Calculated properties

Formula & System & Method & Remark & Anion vertical detachment energy [eV] \\
\hline
gaseous RuF2Cl2 & name: dichlorodifluororuthenium & B2GP-PLYP-D3(BJ)//ωB97X-D3(BJ) & not checked against measurements & 4.65 \\
gaseous Hf(MeCp)2 & name: bis(methylcyclopentadienyl)hafnium & PBE0-D3(BJ)//ωB97X-D3(BJ) & not checked against measurements; more diffuse functions might bind the anion more & 0.26 \\
gaseous CF3CH=CF2 & name: 1,1,3,3,3-pentafluoropropene & CCSD(T)//ωB97X-D3(BJ) & not checked against measurements & 1.42 \\
gaseous IrO & name: iridium monoxide & PBE0-D3(BJ)//ωB97X-D3(BJ) & not checked against measurements; includes a large, rough spin-orbit shift & 1.98 \\
gaseous RhCp(PF3) & name: (cyclopentadienyl)(trifluorophosphine)rhodium & r2SCAN-D4//ωB97X-D3(BJ) & not checked against measurements & 2.15 \\
gaseous PbOCl2 & name: dichlorooxolead & r2SCAN-D4//ωB97X-D3(BJ) & not checked against measurements; not a one-electron transition, so may not be a spectrum's first strong band & 4.43 \\
gaseous CuCl(NMe3) & name: chloro(trimethylamine)copper & r2SCAN-D4//ωB97X-D3(BJ) & not checked against measurements; the ion is at best metastable & 0.91 \\
gaseous ReBr & name: rhenium monobromide & CCSD(T)//ωB97X-D3(BJ) & not checked against measurements & 1.96 \\